First-principles data

| formula | space group | method | result |
|---|---|---|---|
| Ti4Mo3Pd | Pmmm | r²SCAN | hyperbolic window width 0.00 eV; average imaginary part of the interband relative permittivity (800–2500 nm) 49 |
| trigonal Ba3 N4 O9 Si6 | P3 | r²SCAN | density of states effective mass for electrons 0.45 m_0; effective DOS Nc (T = 300 K) 7.5e+18 cm^-3; ΔE to next CB 0.93 eV; hole effective mass 6.5 m_0; hole density-of-states effective mass 11 m_0; effective density of states at the valence band edge at 300 K 8.8e+20 cm^-3 |
| tetragonal Co13 La6 Sb1 | I4/mcm | r²SCAN | closest Co–Co contact distance 2.37 angstrom; dNN(La–Co) 3.00 angstrom; dNN(La–Sb) 3.42 angstrom |
| orthorhombic B4 Ir2 Rh3 Sr2 | Fmmm | r²SCAN | Sr 4d projected DOS at the Fermi level (states/eV per Sr atom) 0.17; Rh 4d projected DOS at the Fermi level (states/eV per Rh atom) 0.39; Ir 5d projected DOS at the Fermi level (states/eV per Ir atom) 0.29; B 2p projected DOS at the Fermi level (states/eV per B atom) 0.30 |
| monoclinic Cl6 Co1 Zn2 | C2/c | r²SCAN+U+rVV10 | valence-band separation Ev1 − Ev2 within the VBM spin channel 0.06 eV |
| TlAlGeO4 | P31c | r²SCAN | dNN(Al–O) 1.74 angstrom; dNN(Ge–O) 1.74 angstrom; dNN(Tl–O) 2.99 angstrom |
| cubic B7 Cr3 I1 O13 | F-43c | r²SCAN+U | mean atoms-in-molecules (AIM) basin volume for Cr 11.1 Å^3; mean atoms-in-molecules (AIM) basin volume for B 1.2 Å^3; mean atoms-in-molecules (AIM) basin volume for O 11.5 Å^3; mean atoms-in-molecules (AIM) basin volume for I 35.5 Å^3 |
| monoclinic Mn1 Te5 Zn4 | Cm | r²SCAN+rVV10 | dNN(Zn–Te) 2.63 angstrom; dNN(Mn–Te) 2.70 angstrom |